Simulation summary

* W(110) (clean surface), surface W atom (bonded to 10 W, and to B of the adsorbate; level with the adsorbate-free surface's top heavy atom) beside the adsorbed product of the step BCl3 → BCl2* + Cl*, adsorbate coverage of 0.88 per nm²: r2SCAN ΔSCF on r2SCAN+rVV10 geometries (remark: its lab check passed, but had no case like this; the product may have lower forms) core-level W 4f7/2 binding energy (from the Fermi level, calibrated to one measured line) 30.94 eV, core-level W 4f7/2 binding-energy shift (relative to the substrate's own line) -0.45 eV, initial-state part of the W 4f7/2 shift (relative to the substrate's own line) -0.35 eV, final-state (screening) part of the W 4f7/2 shift (relative to the substrate's own line) -0.10 eV